First-principles data

| Crystal | Space group | Case | Functional | Remark | Result |
|---|---|---|---|---|---|
| an O vacancy near the interface of amorphous Al2O3 on amorphous InGaZnO4 | - | 4.2 Å into the amorphous Al2O3 from interface 2, at a site bonded to 3 Al | TASK | one site in one model; shallow levels aren't counted; a lower structure may be missing | stable charge state across the a-InGaZnO4 band gap 2 e |
| bixbyite indium sesquioxide | - | Br dopant on an O site, most favourable atomic arrangement for each defect charge | r²SCAN | one charge would lose its carrier to a band; not checked against measurements | (+3/+2) level relative to the valence band maximum -0.55 eV; pressure derivative of the (+3/+2) level position above the valence-band maximum -20 meV/GPa; pressure dependence of the (+3/+2) level depth below EC, d(EC − ET)/dP 54 meV/GPa |
| gas-phase dissociative electron attachment e⁻ + BMeI → BI⁻ + CH3 | - | - | CCSD(T)//ωB97X-D3(BJ) | not checked against measurements | thermodynamic energy threshold E_thr at 0 K 2.29 eV |
| the gas-phase dissociative electron attachment e⁻ + AsHBr2 → AsBr2 + H⁻ | - | - | PBE0-D3(BJ)//ωB97X-D3(BJ) | not checked against measurements | thermodynamic energy threshold E_thr at 0 K 2.05 eV |
| scandium monosilicide (ScSi) | Cmcm | stoichiometric compound | r2SCAN + transition-state theory with r2SCAN vibrations | this method missed its lab check on diffusion in compounds; a lower path may exist | Ea of the net-transport (non-tracer) diffusivity of Si along b at 300 °C 5.14 eV; log₁₀ of the b-axis Si diffusivity for net mass transport (not the tracer diffusivity) in cm²/s at 100 °C -68.2; log₁₀ of the b-axis Si diffusivity for net mass transport (not the tracer diffusivity) in cm²/s at 300 °C -43.9; log₁₀ of the b-axis Si diffusivity for net mass transport (not the tracer diffusivity) in cm²/s at 400 °C -37.2; pre-exponential factor of the net-transport (non-tracer) diffusion coefficient of Si along the b axis 20 cm²/s; Va of D_Si parallel to the b-axis (net-transport diffusivity, not tracer) 0.54 atomic volumes |
| wurtzite gallium(III) nitride | P6_3mc | Bi dopant on a Ga site, charge q = 0, n_def = 1×10²⁰ cm⁻³ | HSE06 (partly with r2SCAN force constants) + T-matrix and Boltzmann transport | the same calculation in r2SCAN missed its lab check | ⟨τph-def⁻¹⟩ at 1 THz 0.96 ns⁻¹; ⟨τph-def⁻¹⟩ at 1.5 THz 15 ns⁻¹; ⟨τph-def⁻¹⟩ at 2 THz 390 ns⁻¹; ⟨τph-def⁻¹⟩ at 3 THz 76 ns⁻¹; ⟨τph-def⁻¹⟩ at 4 THz 55 ns⁻¹; ⟨τph-def⁻¹⟩ at 6 THz 54 ns⁻¹ |
| interstitial C at the asymmetric 64° grain boundary (8 -9 1 12)/(3 2 -5 -18) in hcp Ru | - | site ranked 32 of 106 from the most stable by a learned potential, 0.8 solute atoms per nm² | RPBE | not checked against measurements | segregation energy vs. lowest-energy bulk site in Ru (E_seg < 0: bound) -0.83 eV |
| polar o-phase (Pca21) HfO2 (001) film with 6 layers of metal ions and vacuum on both sides | - | polar axis ∥ c, 1×2 cell (52 Å²), OH⁻ adsorption on the (+) face and H⁺ adsorption on the (−) face, 2 each per cell | HSE06 on r2SCAN+rVV10 geometries | not checked against measurements; sensitive to the arrangement of H; the k-mesh can miss a band edge | bulk-referenced electron affinity (positive polarization face) 1.46 eV; bulk-based EA of the negatively polarized surface 0.28 eV |
| the gas-phase ligand exchange Rh(CH2CHCH2)(CO)2 + BH3 → RhH(CO)2 + BH2CH2CHCH2 | - | - | CCSD(T)//ωB97X-D3(BJ) | not checked against measurements; its basis overbinds saddles with such heavy atoms, so the barrier is probably too low | enthalpy of the singlet transition state for step 2 of 2 relative to the separated reactants at 298 K -16.6 kJ mol⁻¹ |
| amorphous InGaZnO_x (In/Ga/Zn molar ratio 2/3/1) | - | In atom (bonded to 6 O at 2.08 to 2.37 Å), pristine structure from quench run 2 | LAK on r2SCAN geometries | such values missed their lab check, which had only other elements; a learned potential made the glass | ¹¹⁵In quadrupole coupling C_Q (eQV_zz/h) 195 MHz |
| C2/m β-Ga2O3 with 2.78% F-for-O substitution (1.6×10²¹ dopants per cm³) | - | periodic array of neutral dopants, site beside 3 Ga (1 of them tetrahedral), at the undoped r2SCAN lattice, lowest competing form, moved to the site beside 4 Ga, site symmetry m | r²SCAN | not checked against measurements | energy relative to the preferred form with site symmetry m 0.22 eV; average F nearest-neighbor distance 2.177 angstrom; shortest F nearest-neighbor distance 1.945 angstrom; maximum F–ligand bond length 2.286 angstrom; deviation of the fluorine position from the ideal site 0.16 angstrom |
| the reaction Ta(CO)2* → Ta(CO)* + CO* on Al-terminated Al3Ta(110) | - | - | r2SCAN+rVV10//rev-vdW-DF2 | this method puts whole depositions too far uphill | reaction energy for separately adsorbed reactants and products 1.00 eV |
| amorphous InGaZnO_x (In/Ga/Zn molar ratio 1/1/4) | - | Zn atom (bonded to 4 O; 2.47 Å from the defect) at interstitial H (charge -1; as a hydroxyl; nearest metals Zn at 2.5 Å, In at 2.5 Å, Zn at 2.6 Å, Zn at 2.6 Å and In at 2.7 Å) | LAK on r2SCAN geometries | such values missed their lab check; a learned potential made the glass; it may ionize in a larger cell; metals trap two of the electrons, and in HSE06 such forms are almost never as stable as charge +1; includes a lasting rearrangement of the glass | C_Q(⁶⁷Zn) 37.5 MHz |
| clean NiAl(110) slab | - | C atom (in C4F4; bonded to F and C, and to Ni and Al of the surface) of reacted hexafluorobutadiene (split into 2 × F (on Al) and C4F4 (on Al and Ni)), areal coverage of 1.08 per square nanometer | r2SCAN+rVV10 | other products may be lower | C–F bond length 1.37 angstrom; bond length d(C-C) 1.38 angstrom; adsorbate–substrate bond distance d(C–Ni) 1.91 angstrom; adsorbate–substrate bond distance d(C–Al) 2.25 angstrom; Δz above the uppermost heavy atom of the adsorbate-free surface 1.6 angstrom |
| HF-induced Si–Si bond scission in the silicon model cluster Si(SiH3)F2–SiH3 in the aqueous phase | - | no further explicit waters, etchant at 1 mol/L, direct path with no adduct | LC-ωPBE-D3(BJ)/SMD//B3LYP-D4 | this method missed its lab check | Gibbs energy change ΔG for forming the prereaction complex from the separated reactants at 25 °C 22.8 kJ mol⁻¹; Gibbs energy of the transition state relative to the separated reactants (Si-F forms, Si-Si breaks and H transfer, 25 °C) 167.7 kJ/mol; Gibbs free energy change from the separated reactants to the product complex at 25 °C -117.5 kJ mol⁻¹ |
| tetragonal perovskite barium titanium oxide | - | Mo interstitial defect | HSE | the perfect host is probably unstable at 0 K; a lower state may be missing; a further charge may be stable; this method missed its lab check | highest stable charge state 6 e; q_min (lowest stable charge state) 0.00 e |
| the gas-phase dissociative electron attachment e⁻ + SnH3(NH2) → SnH2(NH2) + H⁻ | - | - | B2GP-PLYP-D3(BJ)//ωB97X-D3(BJ) | not checked against measurements | thermodynamic energy threshold E_thr at 0 K 2.49 eV |
| the reaction SiCl* → Cl* + Si* on Co/Si-terminated CoSi(100) | - | - | r2SCAN+rVV10//rev-vdW-DF2 | the same calculation in rev-vdW-DF2 missed its lab check; the slab's lower magnetic state isn't used | intrinsic activation energy of the surface step, from the adsorbed reactant 0.10 eV |
| Ge in place of one Al atom in the top plane of the Al-terminated θ-CuAl2(001) surface | - | - | RPBE on rescaled rev-vdW-DF2 geometries | the same calculation in rev-vdW-DF2 missed its lab check on pure metals; reference state: not fully relaxed; reference state: run without spin, though it may be magnetic | energy of the impurity at this site relative to the same kind of site 4.7 Å deep (negative means more stable here) -0.46 eV |
| wurtzite AlN with Mg on 33.3% of the cation sites and V on 16.7% of the cation sites | - | stress-free, one quasi-random Al24Mg16V8N48 cell | GGA-PBEsol | the same calculation in HSE06 missed its lab check | calculated band gap (counting any defect levels) 0.59 eV |
| Cl at the Σ9 (221)[1-10] symmetric tilt grain boundary in bcc Mo | - | one solute atom per 0.89 nm² | RPBE | only its sign in r2SCAN was checked against measurements | change in Griffith work of interfacial separation per solute atom (Rice-Wang, negative if embrittling), solute kept at the site where cleavage finds it -4.03 eV |
| rock salt AlN with Ca on 25% of the cation sites and Ta on 12.5% of the cation sites | - | stress-free, one quasi-random Al30Ca12Ta6N48 cell | r2SCAN+rVV10 | this method missed its lab check | E − Ewz 179.1 meV per formula unit |
| monolayer SnSe (SnS type) | - | at -2% strain along the zigzag axis with the other axis held, in a form with no polar shift, on the polar form's lattice | r²SCAN | not checked against measurements | energy referenced to the polar state 146.02 meV per 4-atom cell |
| atomic B on the mixed Al/Co-terminated CoAl(110) surface | - | - | rev-vdW-DF2 | - | adsorbate net charge from Bader charge analysis -0.57 e; ΔΦ (after minus before adsorption) at one adsorbate per 0.91 nm² 0.04 eV; highest harmonic wavenumber of the adsorbate 603 cm-1 |
| 4H-SiC(0001) surface with one OH bonded to each topmost Si atom | - | Hf atom (bonded to 4 O, and to 3 O of the surface) of intact adsorbed Hf(OMe)4, areal coverage of 1.02 per square nanometer | PBEsol ΔSCF on r2SCAN+rVV10 geometries | its lab check passed, but had no case like this; an idealized termination; its calibration, in a metal, may not carry over; less sure for a transition metal in a compound | Hf 4f7/2 XPS peak position on a binding-energy scale zeroed at the adsorbate-free surface's vacuum level and calibrated with one measured line 20.62 eV |
| TiTaN2 | I41/amd | interstitial Ru, an ordered alloy | optB86b-vdW on r2SCAN geometries | not checked against measurements | solution energy of Ru relative to bulk Ru 8.10 eV |
| isolated system of one neutral chromium atom and one neutral thallium atom | - | most stable electronic state found within the spin-unrestricted approach | scalar-relativistic r2SCAN | - | 2M_S at R = 0.7 Å 1; 2M_S at R = 0.8 Å 1; 2M_S at R = 0.9 Å 1; 2M_S at R = 1 Å 1; 2M_S at R = 1.1 Å 3; 2M_S at R = 1.2 Å 5 |
| cubic gallium(III) arsenide | - | defect pair of a H interstitial defect and a Si dopant on a Ga site, charge 0, C3v symmetry, local vibrational mode: the 2nd highest of 3, a bend or wag of H across its bond to Si, 2-fold degenerate | r²SCAN | - | proportion of the vibrational mode's kinetic energy localised on the hydrogen of the defect 0.99 |
| the reaction SiH4* + Cl* → SiH3* + HCl* on Rh(111) precovered with 6.0 Cl per nm² | - | 1.01 nm² cell | harmonic transition-state theory on optB88-vdW//rev-vdW-DF2 | the same calculation in rev-vdW-DF2 missed its lab check on clean surfaces' barriers; a pose with a barely broken bond is lower; an adsorbed state may be short-lived; it may split as it lands | log10 of the forward rate constant in s⁻¹ at 200 °C, per site at unit coverages 6.6; log10 of the forward rate constant in s⁻¹ at 300 °C, per site at unit coverages 7.9; log10 of the forward rate constant in s⁻¹ at 400 °C, per site at unit coverages 8.7 |
| amorphous InGaZnO4 (cooled at 270 K/ps) | - | O atom (neighbours Zn at 2.01 Å (which has 4 O), Zn at 2.06 Å (4 O), In at 2.21 Å (5 O), In at 2.22 Å (5 O)), defect-free, quenched sample 8 | LAK ΔSCF on r2SCAN geometries | not checked against measurements; a learned potential made the glass | core-electron binding energy shift ΔCEBE of O 1s from the O mean in the defect-free film 0.31 eV |
| dehydrated amorphous SiO2 with strained, exposed Si sites and 1.4 free OH/nm² | - | O atom (bonded to H and C; donating an H bond to O) of intact adsorbed acetic acid, areal coverage of 0.69 per square nanometer | r2SCAN ΔSCF on r2SCAN+rVV10 geometries | its lab check passed, but had no case like this; one small patch, and a learned potential made the glass; the surface is metastable, as it has a lower form; at best metastable, as a reacted form is lower | O 1s XPS peak position on a binding-energy scale zeroed at the adsorbate-free surface's vacuum level and calibrated with one measured line 540.34 eV; O 1s binding energy shift relative to the substrate peak 2.18 eV; initial-state contribution to the O 1s core-level shift relative to the substrate peak 2.07 eV; screening component of the substrate-referenced oxygen 1s binding-energy shift 0.11 eV |
| perovskite-phase SrTiO3 with Y occupying 1 of the Ti sites and F occupying 1 of the O sites in 4 formula units | - | lowest-energy configuration found, zero stress, space group P1, pseudocubic axes with a ≤ b ≤ c | LDA | not checked against measurements; omits the quantum motion that keeps real SrTiO3 non-polar; includes local shifts around the defects | mean polar displacement Δ_Ti along a 0.008 angstrom; mean polar displacement Δ_Ti along b 0.012 angstrom; site-averaged Ti polar displacement δc 0.098 angstrom |